When a vacancy of Hf in HfO2 in Pca21 (net spin 1 μB at charge -3 and 0 μB at charge -4, in a metastable form at charge -4) is calculated with DD-r2SCAN (remark: one charge is never the lowest (negative U); such barriers missed their lab check, and real ones can be far lower), the ΔE$_b$ for electron capture, q = -3 (classical, from potential energy curves along the configuration coordinate) is 1.33 eV, the activation barrier for capture of an electron at charge -3, Marcus model is 1.25 eV and the Marcus activation energy for hole capture by the defect in charge state -4 is 0.08 eV.